Calculations on HfZrTi2O8 (hafnium zirconium titanium oxide) (C222) with PET-OMAD-S (machine-learned potential) (remark: doubtful: the cell and its end members may not have kept one structure) yield an energy of mixing from ZrTiO4 and HfTiO4 in the I-4m2 structure of 0.327 meV/atom.